DFT results

When Ca2SnGeSe4 (P2/m) (-0.75% biaxial strain in the (001) plane) is calculated with r2SCAN, the longest distance from Ca to its first shell of neighbours is 2.993 Å and the strain normal to the (001) plane is 0.647 %.

When Ca3WO6 (P21/c) (-1.2% biaxial strain in the (100) plane) is calculated with HSE06, the longest distance from Ca to its first shell of neighbours is 2.714 Å and the strain normal to the (100) plane is 0.924 %.

We ran r2SCAN on AsCa4P11 (P1) ((100) plane strained biaxially by +2%) and found that its longest distance from Ca to its first shell of neighbours is 4.045 Å and its strain normal to the (100) plane is -1.170 %.

We ran r2SCAN on CaMgO2 (Pmmn) ((001) plane strained biaxially by +0.8%) and found that its longest distance from Ca to its first shell of neighbours is 2.392 Å and its strain normal to the (001) plane is -0.385 %.

We ran HSE06 on Ca2O4Sn (Pbam) ((001) plane strained biaxially by -3%) and found that its longest distance from Ca to its first shell of neighbours is 2.691 Å and its strain normal to the (001) plane is 1.913 %.

We ran r2SCAN on BrCa4ClH6 (C2/m) ((010) plane strained biaxially by +1.5%) and found that its longest distance from Ca to its first shell of neighbours is 2.730 Å and its strain normal to the (010) plane is -0.926 %.

When Ca2CoLa4Ni3 (Cm) ((001) plane strained biaxially by +1%) is calculated with r2SCAN, the longest distance from Ca to its first shell of neighbours is 3.434 Å and the strain normal to the (001) plane is -1.171 %.

We ran r2SCAN on CaGeO3 perovskite (Pnma) and found that its longest distance from Ca to its first shell of neighbours is 2.600 Å.

When Br4CaCl2Li2Mg (P1) (-1% strain applied along the [010] axis) is calculated with r2SCAN, the longest distance from Ca to its first shell of neighbours is 2.930 Å and the mean transverse strain is 0.301 %.

When BrCaCl5MgTl2 (P1) (2 GPa) is calculated with PBEsol, the longest distance from Ca to its first shell of neighbours is 2.813 Å and the change in volume is -5.341 %.

When Ca2NiRhZn (Imm2) (9 GPa) is calculated with r2SCAN, the longest distance from Ca to its first shell of neighbours is 3.411 Å and the change in volume is -9.536 %.

When CaClI (C2/m) (-3% uniaxial strain along [001]) is calculated with HSE06+D3, the longest distance from Ca to its first shell of neighbours is 2.755 Å and the mean transverse strain is 0.673 %.

We ran r2SCAN on Ca3OSi (Imma) and found that its longest distance from Ca to its first shell of neighbours is 2.359 Å.

We ran r2SCAN on titanite-type CaGe2O5 (C2/c) ((001) plane strained biaxially by -1%) and found that its longest distance from Ca to its first shell of neighbours is 2.509 Å and its strain normal to the (001) plane is 0.634 %.

When Ca2CuGaRh (Imm2) (0.5 GPa) is calculated with r2SCAN, the longest distance from Ca to its first shell of neighbours is 3.564 Å and the change in volume is -0.758 %.

When KCaI2Br (P1) (+2% biaxial strain in the (001) plane) is calculated with r2SCAN, the longest distance from Ca to its first shell of neighbours is 3.224 Å and the strain normal to the (001) plane is -2.179 %.

When CaIn4La (Imm2) is calculated with r2SCAN, the longest distance from Ca to its first shell of neighbours is 3.466 Å.

We ran HSE06 on Ca2N4SnZr (P2/m) (4 GPa) and found that its longest distance from Ca to its first shell of neighbours is 2.473 Å and its change in volume is -2.269 %.